Calculated properties

Task: estimate the DFT-PBEsol result for WCr3N4 [P-6m2] (-0.8% biaxial strain in the (11-20) plane) (remark: doubtful).
Answer: density of states within about 0.2 eV of the Fermi level 0.661 states/eV per atom

Q: What does DFT-PBEsol give for Pb2CuN2 [I4/mmm] (constrained to the Pb2ZnN2 lattice)?
A: The density of states within about 0.2 eV of the Fermi level is 0.352 states/eV per atom.

Q: What does DFT (LDA) give for RhNi2AgAl4 [P4/mmm]?
A: The density of states within about 0.2 eV of the Fermi level is 0.421 states/eV per atom.

Q: What does DFT-PBE give for AuPO2 [R-3m] (remark: doubtful)?
A: The density of states within about 0.2 eV of the Fermi level is 0.077 states/eV per atom.

Task: estimate the GFN1-xTB (tight binding) result for NbSSe [P-6m2].
Answer: density of states within about 0.2 eV of the Fermi level 1.391 states/eV per atom

Q: What does DFT (LDA) give for AgCuSn2 [P4mm]?
A: The density of states within about 0.2 eV of the Fermi level is 0.448 states/eV per atom.

Task: estimate the DFT-r2SCAN result for W2CTa [R-3m].
Answer: density of states within about 0.2 eV of the Fermi level 0.533 states/eV per atom and mean Fermi velocity 4.236 10⁵ m/s

Q: What does DFT-PBEsol give for NbCu [P63/mmc] (remark: doubtful)?
A: The density of states within about 0.2 eV of the Fermi level is 0.603 states/eV per atom.

Task: estimate the DFT-PBEsol result for TiNbNi4Al2 [R-3m].
Answer: density of states within about 0.2 eV of the Fermi level 0.839 states/eV per atom

Q: What does DFT-PBEsol give for hexagonal InFeO3?
A: The density of states within about 0.2 eV of the Fermi level is 0.532 states/eV per atom, the spin polarisation near the Fermi level is 32.15 % and the largest spin moment on one atom is 3.679 μB.

Task: estimate the DFT-PBE result for TaPb2CGe2 [P3m1].
Answer: density of states within about 0.2 eV of the Fermi level 0.522 states/eV per atom

Task: estimate the r2SCAN+rVV10 result for Co2PtNi [Cmmm].
Answer: density of states within about 0.2 eV of the Fermi level 0.750 states/eV per atom, mean Fermi velocity 4.091 10⁵ m/s, spin polarisation near the Fermi level -61.78 % and largest spin moment on one atom 2.004 μB

Task: estimate the DFT-PBEsol result for a 2D sheet of NiO (nickel oxide) (uniaxial strain of -1.2% in the sheet plane, transverse to the shortest primitive vector).
Answer: density of states within about 0.2 eV of the Fermi level 0.719 states/eV per atom, spin polarisation near the Fermi level -35.21 %, largest spin moment on one atom 0.826 μB, energy relative to the unstrained cell 2.207 meV/atom and uniaxial stress, positive in tension -1.419 N/m

Q: What does DFT-PBE give for MoP (molybdenum phosphide) [I41md]?
A: The density of states within about 0.2 eV of the Fermi level is 0.599 states/eV per atom and the mean Fermi velocity is 4.021 10⁵ m/s.

Q: What does DFT-PBE give for YAg3Si2 [P6/mmm]?
A: The density of states within about 0.2 eV of the Fermi level is 0.404 states/eV per atom.

Task: estimate the DFT-PBE result for HfTaSi [Ima2].
Answer: density of states within about 0.2 eV of the Fermi level 0.552 states/eV per atom

Q: What does rev-vdW-DF2 give for Ta3NbC4 [Cmmm] (-2% uniaxial strain along [010])?
A: The density of states within about 0.2 eV of the Fermi level is 0.320 states/eV per atom, the energy relative to the unstrained cell is 10.74 meV/atom and the uniaxial stress, positive in tension is -16.38 GPa.

Task: estimate the DFT-PBE result for GeO2 (germanium dioxide) [Fm-3m] (remark: doubtful).
Answer: density of states within about 0.2 eV of the Fermi level 0.038 states/eV per atom

Q: What does DFT-PBE give for Pb3Si5 [Pmm2] (uniaxial [100] strain of +1%, laterally clamped)?
A: The density of states within about 0.2 eV of the Fermi level is 0.211 states/eV per atom.

Q: What does DFT-PBEsol give for a 2D sheet of FeI2 (iron(II) iodide)?
A: The density of states within about 0.2 eV of the Fermi level is 1.132 states/eV per atom, the spin polarisation near the Fermi level is -97.49 % and the largest spin moment on one atom is 3.358 μB.

Task: estimate the DFT-PBEsol result for a 2D sheet of Ge (germanium).
Answer: density of states within about 0.2 eV of the Fermi level 0.120 states/eV per atom

Task: estimate the DFT (LDA) result for NiVSe4 [Cmmm] (at 5 GPa).
Answer: density of states within about 0.2 eV of the Fermi level 0.779 states/eV per atom

Q: What does vdW-DF-cx give for LaB6 [Pm-3m]?
A: The density of states within about 0.2 eV of the Fermi level is 0.128 states/eV per atom.

Q: What does DFT-r2SCAN give for ZrCu [P4/nmm]?
A: The density of states within about 0.2 eV of the Fermi level is 0.568 states/eV per atom and the mean Fermi velocity is 5.033 10⁵ m/s.